Computed values

compound; space group; case; functional; remark; result
Sn3Si5Ge8; Pm, monoclinic; -; DFT-PBEsol; -; DOS within ~0.4 eV of E_F 0.084 states/eV per atom
Ba2Fe3CuGa10; Cm, monoclinic; -; PET-OMat-S (machine-learned potential); -; "transverse elastic wave velocity in the polycrystal 2.249 km/s; Debye temperature (elastic) 276.6 K"
CaZnGe; P-6m2, hexagonal; (11-20)-oriented surface, 8.4 Å thick film; DFT (LDA); -; WF 3.40 eV
RuCoGaGe; F-43m, cubic; (110)-oriented surface, 10.4 Å thick film; HSEsol; -; DOS within ~0.2 eV of E_F 0.327 states/eV per atom
Ti8ZnSb2; C2/m; (001) surface, 12.7 Å film; r2SCAN+rVV10; -; DOS within ~0.2 eV of E_F 1.212 states/eV per atom
BaSr2LaIn4; I4/mmm, tetragonal; -; DFT-r2SCAN; -; E_f -0.56 eV per atom
SrBi2O6; P-31m, trigonal; vanadium-on-Bi substitution, substitution level 1/6; WC; doubtful: it includes the strain energy of another functional's geometry; substitutional energy -4.75 eV
Ag2V3S6Se; P-62m, hexagonal; (10-10)-oriented surface, 14.1 Å thick film; r2SCAN+rVV10; -; specific surface energy 1.19 J m⁻²
HfTi2N3; P4/nmm, tetragonal; S-on-N substitution (next to 6 Ti), substitution level 1/24; HSE03; -; DOS within ~0.4 eV of E_F 0.326 states/eV per atom
tetragonal Pt3Al; P4/mbm, tetragonal; Zn-on-Pt substitution (site 2 of 3), substitution level 1/24; r2SCAN+D3(BJ)-ATM; -; DOS within ~0.4 eV of E_F 0.429 states/eV per atom
CdZn3Te4; P1, triclinic; -; evGW0@r2SCAN; -; "computed max. energy gap near E_F 2.099 eV; computed energy of the lowest unoccupied state relative to the highest occupied state 2.099 eV"
KSrBr3; R-3, rhombohedral; -; DFT-HSE06; -; "computed max. energy gap near E_F 5.760 eV; computed energy of the lowest unoccupied state relative to the highest occupied state 5.760 eV"